{"compound": "a shorted capacitor of polar (Pca21) Hf0.5Zr0.5O2 (001) between O-ended RuO2(100) electrodes", "system": "8 cation planes thick, ordered alloy, rutile RuO2 strained to fit the film, abrupt single-domain model, polarization counted from cubic fluorite, with 1/2 H added for each outermost cation at its top interface, at the bottom electrode", "method": "PBEsol on r2SCAN+rVV10 geometries", "remark": "the same calculation in r2SCAN+rVV10 missed its lab check; an electrode reconstructed; sensitive to spin; includes any change in the interface's bonding", "ΔΦ_B for electrons (P away from electrode − P toward electrode) [eV]": 1.46}
{"compound": "(001)-oriented polar orthorhombic Hf₀.₅Zr₀.₅O₂ film (space group Pca2_1) between two short-circuited RuAl(110) electrodes", "system": "8 cation planes thick, ordered alloy, CsCl-type RuAl strained to fit the film, abrupt single-domain model, polarization counted from cubic fluorite, with 1/2 N added for each outermost cation at its top interface, at the top electrode", "method": "RPBE on r2SCAN+rVV10 geometries", "remark": "the same calculation in r2SCAN+rVV10 missed its lab check; includes any change in the interface's bonding", "ΔΦ_B for electrons (P away from electrode − P toward electrode) [eV]": 0.32}
{"compound": "orthorhombic (Pca2_1) Hf₀.₅Zr₀.₅O₂(001) ferroelectric capacitor with Mo(110) electrodes at zero bias", "system": "8 cation planes thick, ordered alloy, bcc Mo strained to fit the film, abrupt single-domain model, polarization counted from cubic fluorite, with Al in place of all the outermost cations and 1/2 O removed for each outermost cation at its top interface, at the bottom electrode", "method": "RPBE on r2SCAN+rVV10 geometries", "remark": "the same calculation in r2SCAN+rVV10 missed its lab check; includes any change in the interface's bonding", "ΔΦ_B for electrons (P away from electrode − P toward electrode) [eV]": -0.02}
{"compound": "short-circuited CoSi₂(001)/Hf₀.₅Zr₀.₅O₂(001)/CoSi₂(001) capacitor with a ferroelectric Pca2_1 film and Si-terminated electrodes", "system": "8 cation planes thick, ordered alloy, fluorite-type CoSi2 strained to fit the film, abrupt single-domain model, polarization counted from cubic fluorite, with 1/2 O added and 1/2 H added for each outermost cation at its top interface, at the top electrode", "method": "PBEsol with a finer k-mesh on r2SCAN+rVV10 geometries", "remark": "the same calculation in r2SCAN+rVV10 missed its lab check; the electrode is strained by up to 5.1%; an electrode reconstructed; electrons in the film probably pin an interface's barrier; includes any change in the interface's bonding", "ΔΦ_B for electrons (P away from electrode − P toward electrode) [eV]": 1.70}
{"compound": "a shorted capacitor of wurtzite Al0.86Sc0.14N (0001) between MoSi2(110) electrodes", "system": "8 cation planes thick, ordered alloy with zigzag chains of the rarer cation, tetragonal MoSi2 strained to fit the film, abrupt single-domain model", "method": "TASK on r2SCAN+rVV10 geometries", "remark": "the same calculation in r2SCAN+rVV10 missed its lab check; the electrode is strained by up to 7.5%; an electrode reconstructed; includes any change in the interface's bonding", "ΔΦ_B for electrons (P away from electrode − P toward electrode) [eV]": -0.29}
{"compound": "orthorhombic (Pca2_1) HfO₂(111) ferroelectric capacitor with Ru(0001) electrodes at zero bias", "system": "6 cation planes thick, hcp Ru strained to fit the film, abrupt single-domain model, polarization counted from cubic fluorite, with 1/2 O added for each outermost cation at its top interface, at the bottom electrode", "method": "RPBE on r2SCAN+rVV10 geometries", "remark": "the same calculation in r2SCAN+rVV10 missed its lab check; includes any change in the interface's bonding", "ΔΦ_B for electrons (P away from electrode − P toward electrode) [eV]": -0.11}
{"compound": "MFM capacitor at 0 V (ferroelectric: Pca21 Hf₀.₅Zr₀.₅O₂ (111), both electrodes: Ir (111))", "system": "6 cation planes thick, ordered alloy, fcc Ir strained to fit the film, abrupt single-domain model, polarization counted from cubic fluorite, with 1/2 O removed for each outermost cation at its top interface, at the bottom electrode", "method": "RPBE on r2SCAN+rVV10 geometries", "remark": "the same calculation in r2SCAN+rVV10 missed its lab check; includes any change in the interface's bonding", "ΔΦ_B for electrons (P away from electrode − P toward electrode) [eV]": -0.18}
{"compound": "a shorted capacitor of wurtzite Al0.67Sc0.33N (0001) between Pt(111) electrodes", "system": "8 cation planes thick, ordered alloy with zigzag chains of the rarer cation, fcc Pt strained to fit the film, abrupt single-domain model, with Al in place of the metal of the electrode's first plane at its top interface, at the bottom electrode", "method": "TASK on r2SCAN+rVV10 geometries", "remark": "the same calculation in r2SCAN+rVV10 missed its lab check; an electrode reconstructed; includes any change in the interface's bonding", "ΔΦ_B for electrons (P away from electrode − P toward electrode) [eV]": -0.46}
{"compound": "shorted metal-ferroelectric-metal structure of Pca2_1 Hf₀.₅Zr₀.₅O₂(001) with Ta-terminated TaN(111) as top and bottom electrodes", "system": "8 cation planes thick, ordered alloy, rock-salt TaN strained to fit the film, abrupt single-domain model, polarization counted from cubic fluorite, with 1 O removed for each outermost cation at its top interface, at the top electrode", "method": "PBEsol with a finer k-mesh on r2SCAN+rVV10 geometries", "remark": "the same calculation in r2SCAN+rVV10 missed its lab check; an electrode reconstructed; includes any change in the interface's bonding", "ΔΦ_B for electrons (P away from electrode − P toward electrode) [eV]": 0.84}
{"compound": "shorted metal-ferroelectric-metal structure of Pca2_1 Hf₀.₅Zr₀.₅O₂(001) with Ti-terminated TiN(111) as top and bottom electrodes", "system": "8 cation planes thick, ordered alloy, rock-salt TiN strained to fit the film, abrupt single-domain model, polarization counted from cubic fluorite, with 1/2 O added and 1/2 H added for each outermost cation at its top interface, at the bottom electrode", "method": "r2SCAN+rVV10", "remark": "this method missed its lab check; includes any change in the interface's bonding", "ΔΦ_B for electrons (P away from electrode − P toward electrode) [eV]": 0.61, "λ_eff [angstrom]": 0.051}
{"compound": "ferroelectric t-KNbO₃(001) (P4mm) between (001)-oriented iron plates with no voltage across them", "system": "17-cation-layer film, NbO₂ termination, bcc-Fe strained to the film lattice, abrupt monodomain model", "method": "PBEsol on r2SCAN+rVV10 geometries", "remark": "the same calculation in r2SCAN+rVV10 missed its lab check; sensitive to the k-mesh; carriers spilled into the film in r2SCAN+rVV10, so barriers and fields reflect a pinned band edge, not the interface; includes any change in the interface's bonding", "ΔΦ_B for electrons (P away from electrode − P toward electrode) [eV]": 0.63}
{"compound": "orthorhombic (Pca2_1) Hf₀.₅Zr₀.₅O₂(001) ferroelectric capacitor with Ag(111) electrodes at zero bias", "system": "8-cation-layer film, cation-ordered, fcc Ag electrodes strained to the film's lattice, monodomain, sharp interfaces, polarization referenced to the cubic fluorite phase", "method": "RPBE on r2SCAN+rVV10 geometries", "remark": "the same calculation in r2SCAN+rVV10 missed its lab check; includes any change in the interface's bonding", "ΔΦ_B for electrons (P away from electrode − P toward electrode) [eV]": -0.51}
{"compound": "orthorhombic (Pca2_1) Hf₀.₅Zr₀.₅O₂(001) ferroelectric capacitor with W(110) electrodes at zero bias", "system": "8 cation planes thick, ordered alloy, bcc W strained to fit the film, abrupt single-domain model, polarization counted from cubic fluorite, with Sc in place of all the outermost cations and 1/2 O removed for each outermost cation at its top interface, at the top electrode", "method": "TASK on r2SCAN+rVV10 geometries", "remark": "the same calculation in r2SCAN+rVV10 missed its lab check; includes any change in the interface's bonding", "ΔΦ_B for electrons (P away from electrode − P toward electrode) [eV]": 1.73}
{"compound": "a shorted capacitor of wurtzite Al0.67Sc0.33N (0001) on Pt(111) and under Au(111)", "system": "8 cation planes thick, ordered alloy with zigzag chains of the rarer cation, fcc Pt and fcc Au strained to fit the film, abrupt single-domain model, at the bottom electrode", "method": "TASK on r2SCAN+rVV10 geometries", "remark": "the same calculation in r2SCAN+rVV10 missed its lab check; includes any change in the interface's bonding", "ΔΦ_B for electrons (P away from electrode − P toward electrode) [eV]": -0.39}
{"compound": "a shorted capacitor of polar (Pca21) Hf0.5Zr0.5O2 (111) between Rh(111) electrodes", "system": "6 cation planes thick, ordered alloy, fcc Rh strained to fit the film, abrupt single-domain model, polarization counted from cubic fluorite, with 1/2 H added for each outermost cation at its top interface, at the bottom electrode", "method": "LDA on r2SCAN+rVV10 geometries", "remark": "the same calculation in r2SCAN+rVV10 missed its lab check; includes any change in the interface's bonding", "ΔΦ_B for electrons (P away from electrode − P toward electrode) [eV]": -0.10}
{"compound": "shorted capacitor of polar (Pca21) Hf0.5Zr0.5O2 (001) on Ti-ended TiN(111) and under Ir(111)", "system": "8 cation planes thick, ordered alloy, rock-salt TiN and fcc Ir strained to fit the film, abrupt single-domain model, polarization counted from cubic fluorite, at the top electrode", "method": "PBEsol with a finer k-mesh on r2SCAN+rVV10 geometries", "remark": "the same calculation in r2SCAN+rVV10 missed its lab check; the top electrode is strained by up to 6.9%; includes any change in the interface's bonding", "ΔΦ_B for electrons (P away from electrode − P toward electrode) [eV]": -0.81}
{"compound": "wurtzite-phase Al₀.₆₇Sc₀.₃₃N(0001) layer between two molybdenum (110) contacts held at the same potential", "system": "8 cation planes thick, ordered alloy with zigzag chains of the rarer cation, bcc Mo strained to fit the film, abrupt single-domain model, with Al in place of the metal of the electrode's first plane at its top interface, at the bottom electrode", "method": "TASK on r2SCAN+rVV10 geometries", "remark": "the same calculation in r2SCAN+rVV10 missed its lab check; an electrode reconstructed; includes any change in the interface's bonding", "ΔΦ_B for electrons (P away from electrode − P toward electrode) [eV]": -0.44}
{"compound": "wurtzite-type Al₀.₆₇Sc₀.₃₃N(0001) capacitor with Ti-terminated TiN(111) electrodes at zero bias", "system": "8 cation planes thick, ordered alloy with zigzag chains of the rarer cation, rock-salt TiN strained to fit the film, single domain, with Y in place of all the outermost cations at its top interface, at the bottom electrode", "method": "LDA on r2SCAN+rVV10 geometries", "remark": "the same calculation in r2SCAN+rVV10 missed its lab check; the electrode is strained by up to 5.6%; an interface reacted; carriers spilled into the film in r2SCAN+rVV10, so barriers and fields reflect a pinned band edge, not the interface; includes any change in the interface's bonding", "ΔΦ_B for electrons (P away from electrode − P toward electrode) [eV]": -1.04}
{"compound": "MFM capacitor at 0 V (ferroelectric: Pca21 Hf₀.₅Zr₀.₅O₂ (111), both electrodes: Pt (111))", "system": "6 cation planes thick, ordered alloy, fcc Pt strained to fit the film, abrupt single-domain model, polarization counted from cubic fluorite, with Nb in place of all the outermost cations and 1/2 O added for each outermost cation at its top interface, at the bottom electrode", "method": "RPBE on r2SCAN+rVV10 geometries", "remark": "the same calculation in r2SCAN+rVV10 missed its lab check; an electrode reconstructed; rough, as the potential in the film isn't linear; includes any change in the interface's bonding", "ΔΦ_B for electrons (P away from electrode − P toward electrode) [eV]": 0.06}
{"compound": "MFM capacitor at 0 V (ferroelectric: Pca21 HfO₂ (111), both electrodes: V (111))", "system": "6 cation layers thick, bcc V strained to match the film, single domain with abrupt interfaces, polarization relative to cubic fluorite", "method": "r2SCAN+rVV10", "remark": "this method missed its lab check; an electrode reconstructed; includes any change in the interface's bonding", "ΔΦ_B for electrons (P away from electrode − P toward electrode) [eV]": -0.18, "λ_eff [angstrom]": -0.024}
{"compound": "(001)-oriented polar orthorhombic Hf₀.₅Zr₀.₅O₂ film (space group Pca2_1) between two short-circuited IrAl(110) electrodes", "system": "8-cation-plane slab with ordered cations, IrAl in the CsCl structure epitaxially strained to the slab, atomically abrupt contacts, no domain walls, zero of polarization at cubic fluorite", "method": "r2SCAN+rVV10", "remark": "this method missed its lab check; includes any change in the interface's bonding", "ΔΦ_B for electrons (P away from electrode − P toward electrode) [eV]": -0.27, "λ_eff [angstrom]": -0.021}
{"compound": "a shorted capacitor of wurtzite Al0.75Y0.25N (0001) between Ta-ended TaC(111) electrodes", "system": "8 cation planes thick, ordered alloy with zigzag chains of the rarer cation, rock-salt TaC strained to fit the film, abrupt single-domain model", "method": "TASK on r2SCAN+rVV10 geometries", "remark": "the same calculation in r2SCAN+rVV10 missed its lab check; the electrode is strained by up to 6.2%; includes any change in the interface's bonding", "ΔΦ_B for electrons (P away from electrode − P toward electrode) [eV]": -0.30}
{"compound": "tetragonal P4mm PbTiO₃ (001) grown on a SrO-terminated SrRuO₃(001) bottom electrode and capped with a Pd(001) top electrode, in short circuit", "system": "17 cation planes thick, ending in TiO2, cubic perovskite SrRuO3 and fcc Pd strained to fit the film, abrupt single-domain model, at the top electrode", "method": "r2SCAN+rVV10", "remark": "this method missed its lab check; sensitive to spin; a band edge is near the Fermi level in r2SCAN+rVV10, so carriers may spill into the film; carriers spilled into the film in r2SCAN+rVV10, so barriers and fields reflect a pinned band edge, not the interface; includes any change in the interface's bonding", "ΔΦ_B for electrons (P away from electrode − P toward electrode) [eV]": 0.91, "λ_eff [angstrom]": 0.075}
{"compound": "a shorted capacitor of polar (Pca21) Hf0.5Zr0.5O2 (001) on Ti-ended TiN(111) and under Al(111)", "system": "8 cation planes thick, ordered alloy, rock-salt TiN and fcc Al strained to fit the film, abrupt single-domain model, polarization counted from cubic fluorite, at the bottom electrode", "method": "LDA on r2SCAN+rVV10 geometries", "remark": "the same calculation in r2SCAN+rVV10 missed its lab check; the top electrode is strained by up to 6.9%; an electrode reconstructed; includes any change in the interface's bonding", "ΔΦ_B for electrons (P away from electrode − P toward electrode) [eV]": 0.55}
{"compound": "a shorted capacitor of polar (Pca21) ZrO2 (001) between Mo(110) electrodes", "system": "8 cation planes thick, bcc Mo strained to fit the film, abrupt single-domain model, polarization counted from cubic fluorite, with 1/2 O removed and 1/2 F added for each outermost cation at its top interface, at the bottom electrode", "method": "LDA on r2SCAN+rVV10 geometries", "remark": "the same calculation in r2SCAN+rVV10 missed its lab check; includes any change in the interface's bonding", "ΔΦ_B for electrons (P away from electrode − P toward electrode) [eV]": 0.02}
{"compound": "orthorhombic (Pca2_1) ZrO₂(111) ferroelectric capacitor with Ru(0001) electrodes at zero bias", "system": "6 cation planes thick, hcp Ru strained to fit the film, abrupt single-domain model, polarization counted from cubic fluorite, with 1 O removed for each outermost cation at its top interface, at the top electrode", "method": "LDA on r2SCAN+rVV10 geometries", "remark": "the same calculation in r2SCAN+rVV10 missed its lab check; includes any change in the interface's bonding", "ΔΦ_B for electrons (P away from electrode − P toward electrode) [eV]": 0.17}
{"compound": "a shorted capacitor of polar (Pca21) HfO2 (001) between Ti-ended TiN(111) electrodes", "system": "8 cation planes thick, rock-salt TiN strained to fit the film, abrupt single-domain model, polarization counted from cubic fluorite, with 1/2 O added for each outermost cation at its top interface, at the top electrode", "method": "r2SCAN+rVV10", "remark": "this method missed its lab check; includes any change in the interface's bonding", "ΔΦ_B for electrons (P away from electrode − P toward electrode) [eV]": 0.11, "λ_eff [angstrom]": 0.009}
{"compound": "shorted capacitor of wurtzite Al0.67Sc0.33N (0001) on Pt(111) and under Zr-ended ZrN(111)", "system": "8 cation planes thick, ordered alloy with zigzag chains of the rarer cation, fcc Pt and rock-salt ZrN strained to fit the film, abrupt single-domain model, at the bottom electrode", "method": "PBEsol on r2SCAN+rVV10 geometries", "remark": "the same calculation in r2SCAN+rVV10 missed its lab check; a band edge may be pinned at the Fermi level; includes any change in the interface's bonding", "ΔΦ_B for electrons (P away from electrode − P toward electrode) [eV]": -0.55}
{"compound": "a shorted capacitor of wurtzite ZnO (0001) between IrAl(110) electrodes", "system": "8 cation planes thick, CsCl-type IrAl strained to fit the film, abrupt single-domain model", "method": "RPBE on r2SCAN+rVV10 geometries", "remark": "the same calculation in r2SCAN+rVV10 missed its lab check; the electrode is strained by up to 6.5%; an electrode reconstructed; a band edge is near the Fermi level in r2SCAN+rVV10, so carriers may spill into the film; includes any change in the interface's bonding", "ΔΦ_B for electrons (P away from electrode − P toward electrode) [eV]": -0.33}
{"compound": "orthorhombic (Pca2_1) HfO₂(001) ferroelectric capacitor with W(110) electrodes at zero bias", "system": "8 cation planes thick, bcc W strained to fit the film, abrupt single-domain model, polarization counted from cubic fluorite, with 1/2 O removed for each outermost cation at its top interface, at the bottom electrode", "method": "PBEsol with a finer k-mesh on r2SCAN+rVV10 geometries", "remark": "the same calculation in r2SCAN+rVV10 missed its lab check; includes any change in the interface's bonding", "ΔΦ_B for electrons (P away from electrode − P toward electrode) [eV]": -0.62}
{"compound": "shorted metal-ferroelectric-metal structure of Pca2_1 Hf₀.₅Zr₀.₅O₂(001) with O-terminated IrO₂(100) as top and bottom electrodes", "system": "10 cation planes thick, ordered alloy, rutile IrO2 strained to fit the film, abrupt single-domain model, polarization counted from cubic fluorite", "method": "TASK on r2SCAN+rVV10 geometries", "remark": "the same calculation in r2SCAN+rVV10 missed its lab check; includes any change in the interface's bonding", "ΔΦ_B for electrons (P away from electrode − P toward electrode) [eV]": 2.21}
{"compound": "shorted capacitor of tetragonal (P4mm) PbZr0.5Ti0.5O3 (001) between Ru(0001) electrodes", "system": "11 cation planes thick, ending in PbO, ordered alloy, hcp Ru strained to fit the film, single domain", "method": "PBEsol on r2SCAN+rVV10 geometries", "remark": "the same calculation in r2SCAN+rVV10 missed its lab check; an interface reacted; includes any change in the interface's bonding", "ΔΦ_B for electrons (P away from electrode − P toward electrode) [eV]": -0.57}